First-principles data

Q: What does r²SCAN ΔSCF on r²SCAN+rVV10 geometries give for a surface Hf atom (bonded to 7 O; 1.6 Å below the adsorbate-free surface's top heavy atom) beside reacted HF (split into F (on Hf) and H (on O)) on hydroxylated (-111) face of monoclinic-phase HfO2 bearing 2.3 terminal and 2.3 bridging OH groups per square nanometer (at a coverage of 0.76/nm²) (remark: its lab check passed, but had no case like this; other products may be lower; less sure for a transition metal in a compound)?
A: The Hf 4f7/2 binding energy shift relative to the substrate peak is 0.30 eV, the initial-state contribution to the substrate-referenced hafnium 4f7/2 binding-energy shift is 0.12 eV and the Hf 4f7/2 final-state shift vs. the substrate line is 0.18 eV.

Q: What does r²SCAN ΔSCF on r²SCAN+rVV10 geometries give for a Hf atom (in C6H18HfN3; bonded to 3 N, and to 2 O of the surface) of the adsorbed product of the step O-Hf(NEtMe)3* + NH3 → O-Hf(NH2)(NEtMe)2* + HNEtMe (earlier: Hf(NEtMe)4 binds at O-H and loses NEtMe as HNEtMe) on α-cristobalite SiO2(101) with 4.9 single silanols per nm² (coverage 0.61 per nm²) (remark: not checked against measurements; the product may have lower forms; less sure for a transition metal in a compound)?
A: The ΔBE(Hf 4f7/2) vs. Hf bonded to 4 N in Hf(NEtMe)4(g) is 0.91 eV, the initial-state part of the Hf 4f7/2 shift (relative to Hf bonded to 4 N in gaseous Hf(NEtMe)4) is 1.19 eV and the final-state (screening) part of the Hf 4f7/2 shift (relative to Hf bonded to 4 N in gaseous Hf(NEtMe)4) is -0.28 eV.

Q: What does HSE06 ΔSCF on r²SCAN+rVV10 geometries give for a Hf atom (in Cl3Hf; bonded to 3 Cl, and to 2 O of the surface) of reacted HfCl4 (split into Cl3Hf (on Al and O) and Cl (on Al)) on bare amorphous Al2O3 (coverage 0.90 per nm²) (remark: not checked against measurements; one small patch, and a learned potential made the glass; other products may be lower; less sure for a transition metal in a compound)?
A: The Hf 4f7/2 core-level shift with respect to Hf bound to 4 Cl atoms in gaseous HfCl4 is -0.74 eV.